Simulation summary

When substitutional P on the N site (PN) in β-Si3N4 (charge +1, spin 1/2, on the N site with 3 Si at a mean 1.73 Å, about C3h symmetry, nucleus: Si with 4 N at 1.72 to 1.73 Å, 4.38 Å from the atom with the most spin, mean of 6 alike) is calculated with PBEsol on HSE06 geometries (remark: this charge is never the stable one), the atomic spin population (Voronoi partitioning) is 0.001 electrons.
When rutile-phase TiO2 containing 2 Al in place of Ti and 1 vacant O site per 16 formula units (lowest arrangement found, (110) film at +2% biaxial strain, space group Cm, the ideal rutile cell's axes a ≤ b, single domain at 0 K and fixed strain) is calculated with PBEsol (remark: the same calculation in r2SCAN+rVV10 missed its lab check; the rutile cell can't hold a distortion that may lower it; for one orientation of the dopants; the cell is polar, so this may be a frozen ferroelectric's response; undoped rutile TiO2 comes out much too soft), the lowest eigenvalue of ε(0) is 51.7, the principal static dielectric constant ε_2 (ε_1 ≤ ε_2 ≤ ε_3) is 144 and the largest principal static dielectric constant is 479.
When substitutional Ce on the Zr site (CeZr) in t-ZrO2 is calculated with DD-RSH-CAM (remark: the carriers may be the host's own; a charge may not be stable; not checked against measurements), the upper limit of the stable charge-state range is 2 e.
When the elementary step CH2CH* → CH2* + CH* on Si-terminated PtSi(011) (b < a < c setting) is calculated with harmonic transition-state theory on r2SCAN+rVV10//rev-vdW-DF2 (remark: the same calculation in rev-vdW-DF2 missed its lab check on barriers), the log10 of the forward rate constant in s⁻¹ at 200 °C is -11.2, the log10 of the forward rate constant in s⁻¹ at 300 °C is -7.2 and the log10 of the forward rate constant in s⁻¹ at 400 °C is -4.4.
We ran PBEsol ΔSCF on r2SCAN+rVV10 geometries on a C atom (bonded to 3 H and C; one of 2 alike) of intact adsorbed iPrOH on bare Rh(111) (coverage 1.01 per nm²) and found that its C 1s XPS peak position on a Fermi-referenced binding-energy scale calibrated with one measured line is 284.38 eV.
When oxygen vacancy near the a-HfO2/a-In3GaZn2O8 interface (0.5 Å into the amorphous In3GaZn2O8 from interface 2, total charge +1, reaction: H in the O vacancy → the vacancy + H on a nearby anion) is calculated with HSE06 + transition-state theory with a kT/h prefactor (remark: one path at one site in one model; the products have a lower arrangement; not checked against measurements), the log10 of the backward rate constant in s⁻¹, including ZPE correction, at 125 °C is 8.9 and the log10 of the backward rate constant in s⁻¹, including ZPE correction, at 400 °C is 10.8.
When a substitutional chlorine impurity (Cl_O) in an amorphous oxide of In and Ga in the atomic ratio 2:1 (at an O site originally bonded to Ga at 1.86 Å, Ga at 1.94 Å, In at 2.26 Å, Fermi level at the conduction band minimum, against ½Cl2 and ½O2) is calculated with DD-PBE0 (remark: a learned potential made the glass; not checked against measurements; one site in one model; includes a lasting rearrangement of the glass), the defect formation energy, q = -1 is 3.50 eV.
We ran ωB97M-V/SMD//B3LYP-D4 on H2O + SiHF(OH)2 → SiF(OH)3 + H2 (in water) (undissociated molecules at 1 mol/L in pure water, no explicit solvent) (remark: checked against only a few measurements) and found that its G(products) − G(reactants) at 25 °C is -86.7 kJ mol⁻¹ and its electronic reaction energy is -73.9 kJ mol⁻¹.
When gaseous BCl2(OiPr) (name: dichloro(isopropoxy)borane) is calculated with binary-encounter-Bethe (BEB) theory on Hartree-Fock orbitals with an ωB97M-V threshold (remark: not checked against measurements), the peak total electron-impact ionisation cross-section is 16.2 Å² and the electron energy at the ionization cross section maximum is 78 eV.
When an O atom (bonded to 2 In and 1 Zn at 1.93 to 2.14 Å) in a-InGaZnO4 (cooling rate 3 K/ps) (defect-free, quenched sample 5) is calculated with HSE06 on r2SCAN geometries (remark: such values missed their lab check; a learned potential made the glass), the ¹⁷O NMR quadrupolar coupling parameter C_Q is 4.54 MHz.
We ran r²SCAN on B on Si's site next to F on C's site in 4H-SiC (P63mc) (4H polytype, charge 0, Cs symmetry, atom: the defect's B, with 3 C as neighbours) and found that its Einstein wavenumber ν̃_E in the stiffest direction with the remaining atoms held fixed is 750 cm^-1, its single-atom vibrational frequency along the axis of intermediate stiffness with all other atoms frozen is 715 cm^-1 and its Einstein-oscillator wavenumber ν̃_E for one atom vibrating along its axis of smallest force constant in an otherwise rigid lattice is 604 cm^-1.
We ran r²SCAN on polar orthorhombic ZrO2 (space group 29) with a cation-site Ce fraction of 6.25% ((111) film at +1% biaxial strain, one quasi-random Zr30Ce2O64 cell, single domain, axis 1 the long one and 3 along the polarization as counted from fluorite) (remark: not checked against measurements) and found that its stiffness matrix element C11 is 303 GPa, its stiffness matrix element C22 is 371 GPa, its stiffness matrix element C33 is 368 GPa, its stiffness matrix element C23 is 121 GPa, its stiffness matrix element C13 is 88 GPa and its stiffness matrix element C12 is 115 GPa.